DFT results

## rhombohedral TaHf3Sb4 (space group R3)
mBEEF results
remark: doubtful
energy of mixing ΔE_mix (reference states: HfSb and TaSb, both in space group P213): -3.716 meV/atom